With vdW-DF-C09, we obtain for Ba4N4ClF (#5) (remark: doubtful: it includes the strain energy of another functional's geometry) a mixing energy relative to Ba2N2F and Ba2N2Cl in the C2/c structure of 26.57 meV/atom.